Calculations on GeSiO4 (I-4, No. 82) with HSE06 hybrid DFT yield a calculated least direct gap of 6.81 eV, a calculated band gap with spin-orbit coupling of 6.77 eV, a density of 2.89 g/cm³ and an energy above competing phases of 15 meV/atom.